First-principles data

## NaSrTeI (R3m)
PET-OMAD-S (machine-learned potential) results
energy of formation: -1.49 eV/atom

## tetragonal Nb-V-Al compound Nb5VAl2 (No. 139)
PBEsol results
energy of formation: -0.13 eV/atom

## trigonal ordered CdBeS0.5Se1.5 (No. 156)
PBEsol results
remark: without LO-TO splitting
top optical phonon: 591 cm-1

## orthorhombic ordered NaBeAs0.25P0.75 (No. 44)
r2SCAN results
hole mass (harmonic mean over directions): 0.397 m_e
highest zone-centre vibration of the computed cell: 666.2 cm⁻¹
energy of mixing from NaBeP and NaBeAs in the P63/mmc structure: 3.275 meV/atom